Simulation summary

A Rh atom occupying a Mg lattice site in periclase (magnesia) (charge +2, spin 1/2, about D4h symmetry, nucleus: O with 1 Rh at 1.99 Å and 5 Mg at 2.15 to 2.29 Å, 1.99 Å from the atom with the most spin, mean of 4 alike) was studied in HSE, where its ¹⁷O HFC principal value A_ii (lowest in magnitude) equals 6.27 MHz, its ¹⁷O principal hyperfine coupling constant (middle by magnitude) equals 7.96 MHz, its principal component of A(¹⁷O) with the largest absolute value equals -30.0 MHz and its core-polarization contribution to the ¹⁷O isotropic hyperfine coupling constant equals 8.78 MHz.

Within ωB97M-V/SMD//B3LYP-D4, the aqueous cleavage of the Si-O bond of Si-OH at a bridgehead of the cage Si(OSiH2O)3SiH (a cluster model of SiO2) by water (helped by H3PO4) (3 further explicit waters, etchant at 1 mol/L, associative path) (remark: this method missed its lab check) is found to have an electronic energy ΔE of the prereaction complex referenced to the free reactants of -50.0 kJ mol⁻¹, an electronic energy of the first saddle point (Si–O bond formation) measured from the separated reactants of -4.1 kJ mol⁻¹, an electronic energy change on forming the intermediate adduct from the isolated reactants of -19.2 kJ mol⁻¹, an E_el(TS2, Si–O breaking and 2 H transfers) − E_el(separated reactants) of 14.2 kJ mol⁻¹ and an electronic energy of the product complex relative to the isolated reactants of -34.4 kJ mol⁻¹.

A Sn atom occupying an In lattice site paired with a N atom occupying an O lattice site in cubic indium sesquioxide (charge +1, spin 1/2, on the In site with 6 O at a mean 2.18 Å, about C1 symmetry, nucleus: Sn with 5 O at 2.07 to 2.11 Å and 1 N at 2.12 Å, part of the defect, 2.12 Å from the atom with the most spin) was studied in PBEsol on HSE06 geometries, where its N↑ − N↓ in the atom's Voronoi cell equals -0.005 electrons.

Within r2SCAN on HSE06 geometries, a Sc atom occupying a Si lattice site paired with a P atom occupying a C lattice site in 4H-silicon carbide [P63mc, No. 186] (4H polytype, charge +1, spin 1/2, on the quasi-cubic site of C and the quasi-cubic site of Si, about Cs symmetry, nucleus: P with 3 Si at 2.14 to 2.16 Å and 1 Sc at 2.43 Å, part of the defect, 3.32 Å from the atom with the most spin) is found to have a N↑ − N↓ in the atom's Voronoi cell of 0.006 electrons.

The reaction SiF4(g) → SiF3* + F* (dissociative adsorption) at two bonded surface atoms (bare Ge and bare Ge) on otherwise H-saturated Ge(110) (1.36 nm² cell) was studied in r2SCAN+rVV10 (remark: this method missed its lab check on barriers; a higher saddle may lie on the way), where its activation barrier relative to the adsorbed state equals 0.78 eV, its transition-state energy relative to the separated reactants equals 0.55 eV, its reverse reaction barrier equals 1.11 eV and its effective energy barrier (largest climb from any state to any later state on the path) equals 0.78 eV.

the reactant complex of the gas-phase abstraction Co(tmeda)Cl2 + CH3 → Co(CH3N(CH2)CH2CH2N(CH3)CH3)Cl2 + CH4 (triplet; tmeda: tetramethylethylenediamine) was studied in r2SCAN-D4//ωB97X-D3(BJ) (remark: not checked against measurements; spin-contaminated), where its H_rel (298 K, separated reactants as zero) equals -69.5 kJ mol⁻¹.

Within r²SCAN, a Zn atom (bonded to 4 O; 3.57 Å from the defect) at interstitial H (charge -1; as a hydroxyl; nearest metals Zn at 2.2 Å, Zn at 2.3 Å, Ga at 2.4 Å, Ga at 2.5 Å and Zn at 2.6 Å) in gallium zinc oxide (amorphous, 1 Ga per 1 Zn) (remark: such values missed their lab check; a learned potential made the glass; metals trap two of the electrons; includes a lasting rearrangement of the glass) is found to have a C_Q (e²qQ/h) of ⁶⁷Zn of 40.8 MHz and an asymmetry parameter of the nuclear quadrupole interaction of 0.13.

a single Mn adatom on Ti(0001) under 1.5% of biaxial compression was studied in transition-state theory on RPBE with PBEsol's prefactor (remark: not checked against measurements; the adatom is metastable, as it's lower once it enters or rearranges the surface; functionals disagree on its spin; only a scale, as the barrier is under 3 kT), where its jump rate per path along the easiest diffusion direction at 25 °C equals 3.1e+12 s⁻¹, its jump rate per path along the easiest diffusion direction at 100 °C equals 3.4e+12 s⁻¹, its jump rate per path along the easiest diffusion direction at 250 °C equals 3.8e+12 s⁻¹ and its jump rate per path along the easiest diffusion direction at 400 °C equals 4e+12 s⁻¹.

Within B2GP-PLYP-D3(BJ)//ωB97X-D3(BJ), the gas-phase dissociative electron attachment e⁻ + LaCl2(NHtBu) → LaCl(NHtBu) + Cl⁻ (remark: not checked against measurements) is found to have a thermochemical onset at 0 K of 1.82 eV.

A Ga atom (bonded to 5 O; to 4 O without the defect; 3.43 Å from the defect) at interstitial H (charge -1; as a hydroxyl; nearest metals Ga at 2.5 Å, Ga at 2.6 Å, Ga at 3.1 Å, Ga at 3.1 Å and Ga at 3.2 Å) in amorphous-phase Ga2O3 was studied in r²SCAN (remark: such values missed their lab check; a learned potential made the glass; metals trap two of the electrons; includes a lasting rearrangement of the glass), where its gallium-71 quadrupolar coupling C_Q equals -25.0 MHz and its asymmetry parameter of the nuclear quadrupole interaction equals 0.33.

Within PBEsol + Landauer transport, the fcc Rh Σ9 (221)[1-10] symmetrical tilt grain boundary containing Mo (substituting for Rh, 4.62 solute atoms per nm²) (remark: the same calculation in r2SCAN missed its lab check on pure metals' clean boundaries; may not be converged) is found to have an added area-specific resistance vs. the undoped boundary of 0.199 fΩ m², a specific resistance of 0.607 fΩ m², an average electron reflection coefficient of 57.6 % and a Landauer–Büttiker conductance per unit area of 0.9501 ×10¹⁵ S/m².

Within HSE, a H atom occupying an As lattice site in ordered In0.25Al0.75As [P-43m, No. 215] (an ordered alloy) (remark: a charge may not be stable) is found to have an E(0/-) - E_VBM of 1.56 eV, an E_CBM - E(0/-) of 0.59 eV, an E(-/2-) - E_VBM of 1.75 eV and an E_CBM - E(-/2-) of 0.40 eV.

Within TASK, a near-interface Si vacancy at nitrided SiO2 on the polar faces of 4H-SiC (3.2 Å into the 4H-SiC from interface 1, the Si face, (0001), of 4H-SiC against nitrided SiO2, at a site bonded to 4 C) (remark: one site in one model; the defect moves or rebonds away from this site; a broken-symmetry spin state; the same calculation in HSE06 missed its lab check) is found to have a (0/-2) charge transition level above the VBM of 4H-SiC of 1.37 eV.

The reaction La* + 3 Cl* + 2 Hdmae(g) → La vacancy + LaCl(dmae)2(g) + 2 HCl(g) (dmae = 2-dimethylaminoethoxide) at a top La atom (originally bonded to 8 Cl) on (10-10) LaCl3 surface (1.96 nm² cell) was studied in RPBE//r2SCAN+rVV10 (remark: r2SCAN+rVV10 missed its lab check on which materials etch), where its overall energy of reaction per atom etched equals 2.65 eV.

a shorted capacitor of polar (Pca21) Hf0.5Zr0.5O2 (001) between N-ended TiN(111) electrodes (8 cation planes thick, ordered alloy, rock-salt TiN strained to fit the film, abrupt single-domain model, polarization counted from cubic fluorite, with 1/2 H added for each outermost cation at its top interface, at the bottom electrode) was studied in RPBE on r2SCAN+rVV10 geometries (remark: the same calculation in r2SCAN+rVV10 missed its lab check; an electrode reconstructed; includes any change in the interface's bonding), where its change in electron barrier height on polarisation reversal (pointing away from the electrode minus towards it) equals -1.61 eV.

Pd on Al's site in GaAl7N8 [Cm] (an ordered alloy, on the 2a site with 4 N neighbours at a mean 1.90 Å) was studied in r²SCAN, where its shortest Pd–N bond length, q = +2 equals 2.00 Å, its magnitude of the Pd displacement from its lattice site for defect charge +2 equals 0.07 Å, its shortest Pd–N bond length, q = +1 equals 2.02 Å, its magnitude of the Pd displacement from its lattice site for defect charge +1 equals 0.05 Å, its shortest Pd–N bond length, q = 0 equals 2.10 Å and its magnitude of the Pd displacement from its lattice site for defect charge 0 equals 0.02 Å.

the reaction Hf(CH3O)(MeCp)(CH3)* → Hf(MeCp)(CH3)* + CH3O* on Si-terminated HfSi(210) (axes b < c < a) was studied in optB88-vdW//rev-vdW-DF2 (remark: this method puts whole depositions too far uphill), where its ΔE_rxn (species adsorbed separately) equals 0.64 eV.

An O interstitial paired with an Y atom occupying an Al lattice site in α-aluminium oxide (charge 0, atom: O with 1 O at 1.43 Å and 3 Al at 1.85 to 1.97 Å, bonded to the defect's own O) was studied in HSE06 ΔSCF on r2SCAN geometries (remark: such values missed their lab check), where its O 1s BE shift vs. pristine crystal equals 2.36 eV.

A Sr atom occupying a Sc lattice site in ordered Sc0.125Al0.875N [Cm, No. 8] (an ordered alloy, in the growth that favours it most, with chemical potentials relative to the elements of -0.75 eV for Sr and -3.33 eV for Sc) was studied in r2SCAN with HSE06 band edges + a polaron self-interaction correction (remark: the host itself is unstable; the chemical potentials are unsure; not converged with the cell's size; not checked against measurements), where its formation energy E_f of the defect with charge 0 for a Fermi level at the top of the valence band equals 3.41 eV.

Within r2SCAN on r2SCAN+rVV10 geometries, a Cl atom (in Cl2S, which has no bond to the surface; bonded to S; one of 2 alike) of reacted SOCl2 (split into Cl2S (with no bond to the surface) and O (on Si)) on (OH + H)/Si(100)-(2×1) (one pair per dimer, all OH on one side of the row) (coverage 0.85 per nm²) (remark: the surface is metastable, as it has a lower form; other products may be lower; less sure, as electrons probably drifted into a level that the hole pulls down) is found to have a QTAIM charge of Cl in the presence of the core hole, including the hole's charge of 0.24 e and an extra electrons in the adsorbate's Bader volumes with the core hole relative to the ground state (overestimate of charge transfer) of 0.29.

An O atom (bonded to 3 In and 1 Ga; to 3 In without the defect; 3.51 Å from the defect) at an O vacancy (charge 0; the missing O was bonded to 1 In, 1 Ga and 2 Zn; nearest metals Ga at 1.7 Å, Zn at 2.0 Å, In at 2.4 Å, Zn at 2.5 Å and Ga at 3.2 Å) in amorphous In-Ga-Zn-O (In:Ga:Zn = 3:2:1) was studied in r²SCAN (remark: not checked against measurements; a learned potential made the glass; with the core hole its sign may differ), where its initial-state O 1s core-level shift (CLS) from the mean O binding energy in the defect-free film equals 0.60 eV and its initial-state contribution to the O 1s binding energy shift, referenced to the same atom with no defect present equals 0.66 eV.

Within HSE, a H interstitial paired with a Ca atom occupying an Y lattice site in cubic yttrium(III) oxide [Ia-3, No. 206] (charge -1, spin 1/2, on the Y site with 6 O at a mean 2.28 Å, about C1 symmetry, nucleus: O with 4 Y at 2.24 to 2.34 Å and 1 H at 2.54 Å, 2.54 Å from the atom with the most spin, mean of 2 alike) (remark: this charge is never the stable one) is found to have a ¹⁷O Fermi contact term of -11.4 MHz, a ¹⁷O dipolar hyperfine coupling T (A∥ = a_iso + 2T) of -6.77 MHz, a ¹⁷O NQCC of -0.82 MHz, a nuclear quadrupole coupling asymmetry η of 0.70, a N↑ − N↓ in the atom's Voronoi cell of 0.037 electrons and a s contribution to the site's PAW-sphere spin magnetisation of 0.002 electrons.

In-site-doped In2O3 (Ia-3) with [Mo]/([Mo] + [In]) = 1.56% (4.8×10²⁰ cm⁻³) (periodic array of neutral dopants, site beside 6 O, at the undoped r2SCAN lattice, site symmetry -3, no spin-orbit coupling) was studied in TASK on r2SCAN geometries (remark: not checked against measurements; another form is close in energy, and other methods may prefer it; dopant states pin the Fermi level, so the carrier count is an estimate), where its Fermi level position with respect to the conduction band edge (E_F − E_c) equals 0.167 eV.

An O atom (bonded to 3 Ga; 3.16 Å from the defect) at an O vacancy holding one H (charge -1; as H on metal; the missing O was bonded to 3 Ga; nearest metals Ga at 1.8 Å, Ga at 1.8 Å, Ga at 2.6 Å, Ga at 3.4 Å and Ga at 3.5 Å) in indium gallium oxide (amorphous, 1 In per 5 Ga) was studied in LAK on r2SCAN geometries (remark: such values missed their lab check; a learned potential made the glass; metals trap two of the electrons, and in HSE06 such forms are almost never as stable as charge +1; includes a lasting rearrangement of the glass), where its oxygen-17 quadrupolar coupling C_Q equals 4.86 MHz.